DFT results

harmonic transition-state theory on rev-vdW-DF2 predicts that the reaction CH3NH2* → CH3* + NH2* on Al/Ru-terminated RuAl(110) (remark: this method missed its lab check on barriers) has a lg(k_fwd/s⁻¹) at 200 °C of -7.7, a lg(k_fwd/s⁻¹) at 300 °C of -4.1, a lg(k_fwd/s⁻¹) at 400 °C of -1.5, a 300 °C reverse rate constant per site at unit coverages, log10(k/s⁻¹) of -6.4 and a log10 of the reactive sticking probability at 300 °C of -10.5. harmonic transition-state theory on RPBE//rev-vdW-DF2 gives the loss of one Cl atom from adsorbed MoOCl₃ to the Mo(110) surface, leaving MoOCl₂* and Cl*, at a C₂H₅ precoverage of 3.6 per nm² (cell cross-section 1.12 nm^2) (remark: it may split as it lands; the layer rearranges into a higher form than its reference, and a lower one may exist; may be too fast, as any rise to the separated fragments isn't counted; further bonds break past the saddle) a lg(k_fwd/s⁻¹) at 200 °C of 10.4, a lg(k_fwd/s⁻¹) at 300 °C of 10.7 and a lg(k_fwd/s⁻¹) at 400 °C of 10.9. harmonic transition-state theory on rev-vdW-DF2 predicts that the reaction Ru(acac)2(CO)₂* → Ru(acac)2(CO)* + CO* on Ru(0001) predosed with 7.5 O per nm² (1.59 nm² cell, acac: acetylacetonate) (remark: this method missed its lab check on clean surfaces' barriers; may be too fast, as any rise to the separated fragments isn't counted) has a lg(k_fwd/s⁻¹) at 200 °C of 8.9, a lg(k_fwd/s⁻¹) at 300 °C of 9.6 and a lg(k_fwd/s⁻¹) at 400 °C of 10.1. harmonic transition-state theory on rev-vdW-DF2 gives CH₄* → CH₃* + H* on Ir(211) at a CH₃ precoverage of 8.2 nm⁻² (cell cross-section 1.09 nm^2) (remark: this method missed its lab check on clean surfaces' barriers; the barrier may be too high, as the path starts above the reactants' lowest state) a lg(k_fwd/s⁻¹) at 200 °C of -3.5, a lg(k_fwd/s⁻¹) at 300 °C of -1.2, a lg(k_fwd/s⁻¹) at 400 °C of 0.3, a 300 °C reverse rate constant per site at unit coverages, log10(k/s⁻¹) of 8.2 and a log10 of the reactive sticking coefficient at 300 °C, neglecting site blocking by the layer of -12.6. harmonic transition-state theory on optB88-vdW//rev-vdW-DF2 predicts that the bond scission step AlI₃* → AlI₂* + I* on the Al/Ni-terminated (110) facet of NiAl at an initial coverage of 7.5 Cl* per nm² (cell cross-section 0.94 nm^2) (remark: the same calculation in rev-vdW-DF2 missed its lab check on clean surfaces' barriers; it may split as it lands; the saddle has no imaginary mode on a rigid slab; may be too fast, as any rise to the separated fragments isn't counted) has a lg(k_fwd/s⁻¹) at 200 °C of 7.5, a lg(k_fwd/s⁻¹) at 300 °C of 8.4 and a lg(k_fwd/s⁻¹) at 400 °C of 9.0. harmonic transition-state theory on RPBE//rev-vdW-DF2 predicts that SiH₄(ads) → SiH₃(ads) + H(ads) on Si-terminated tetragonal MoSi₂(112), (CH₃)₃CN-precovered at 2.4 nm⁻² (cell cross-section 1.65 nm^2) (remark: the reactant is unbound in this method, so this means little) has a lg(k_fwd/s⁻¹) at 200 °C of -3.9, a lg(k_fwd/s⁻¹) at 300 °C of -1.3 and a lg(k_fwd/s⁻¹) at 400 °C of 0.4. harmonic transition-state theory on RPBE//rev-vdW-DF2 gives the reaction AlCpCl* → AlCl* + (Cp)* on Al/Rh-terminated RhAl(110) (remark: an adsorbate's ring lies on the surface, and has nearly left its metal) a lg(k_fwd/s⁻¹) at 200 °C of 11.3, a lg(k_fwd/s⁻¹) at 300 °C of 11.7 and a lg(k_fwd/s⁻¹) at 400 °C of 12.0. harmonic transition-state theory on r2SCAN+rVV10//rev-vdW-DF2 gives *CoF → *Co + *F on the mixed Co/Si-terminated CoSi₂(110) surface (remark: the same calculation in rev-vdW-DF2 missed its lab check on barriers) a lg(k_fwd/s⁻¹) at 200 °C of 3.3, a lg(k_fwd/s⁻¹) at 300 °C of 4.8, a lg(k_fwd/s⁻¹) at 400 °C of 5.9 and a 300 °C reverse rate constant per site at unit coverages, log10(k/s⁻¹) of -12.4.